Calculated properties

vdW-DF-C09 gives Ga₂InLaPd (space group Imm2) (+1.5% isotropic strain within the (100) plane) a density of states within about 0.2 eV of the Fermi energy of 0.501 states/eV per atom.
PBEsol predicts that Ti2TaVN2 (space group P4mm) (-0.5% biaxial strain in the (100) plane) has a density of states within about 0.2 eV of the Fermi energy of 0.484 states/eV per atom, an energy relative to the unstrained structure of 0.867 meV atom⁻¹ and a half-trace of the in-plane stress tensor (compression negative) of -2.155 GPa.
r2SCAN gives RuY (space group Pm3̄m) a density of states within about 0.2 eV of the Fermi energy of 0.676 states/eV per atom, an avg. Fermi velocity v_F of 6.902 10⁵ m/s, a Voigt–Reuss–Hill shear modulus of 50.44 GPa, a modulus of elasticity (Hill average) of 132.5 GPa, a second-order elastic constant C11 of 219.2 GPa and a second-order elastic constant C12 of 67.94 GPa.
r²SCAN+rVV10 gives Cr₂Ti (space group Fd3̄m) (P = 16 GPa) a density of states within about 0.2 eV of the Fermi energy of 0.477 states/eV per atom.